With LDA, we obtain for CsRbO6Cl2 (R3m) (remark: doubtful: it includes the strain energy of another functional's geometry) a mixing energy relative to RbO3Cl and CsO3Cl in the R3m structure of 6.520 meV per atom.